Computed values

With PBEsol+SOC, we obtain for a (100) slab of Fe4NiPt4 (I4/mmm, No. 139) (4.0 Å thick film) a DOS within ~0.2 eV of E_F of 1.409 states/eV per atom, a highest spin moment of any atom of 2.950 Bohr magnetons and a maximum on-site orbital magnetic moment (absolute value) of 0.089 Bohr magnetons.

With TM, we obtain for a nanosheet of 1T-cobalt diselenide (3-layer-thick film) a DOS within ~0.2 eV of E_F of 0.636 states/eV per atom.

With WC, we obtain for AgAlGa3 (P6_3mc, No. 186) (remark: doubtful) a DOS within ~0.2 eV of E_F of 0.337 states/eV per atom.

With MS-PBEl, we obtain for LaRhGa (P-62m) a DOS within ~0.2 eV of E_F of 0.808 states/eV per atom.

Calculations on LaRhSi2 (Cmcm, No. 63) with PBEsol yield a DOS within ~0.2 eV of E_F of 0.524 states/eV per atom, a G_VRH of 53.42 GPa, a polycrystalline Young's modulus (Hill) of 140.4 GPa, a VRH Poisson's ratio of 0.314, a polycrystalline longitudinal elastic wave velocity v_l of 5.472 km s⁻¹ and a polycrystalline shear wave velocity of 2.851 km s⁻¹.

With HSE06, we obtain for a (100) slab of Ge2NiRuTi2 (Pmn2_1, No. 31) (7.6 Å thick film) a DOS within ~0.2 eV of E_F of 0.457 states/eV per atom.

With r2SCAN, we obtain for a (010) slab of IrTiZn2 (P2_1/m, No. 11) (8.5 Å thick film) a DOS within ~0.2 eV of E_F of 0.585 states/eV per atom.

With vdW-DF2, we obtain for a (10-10) slab of Sb2SiZr6 (P-62m, No. 189) (19.5 Å thick film) a DOS within ~0.2 eV of E_F of 0.654 states/eV per atom.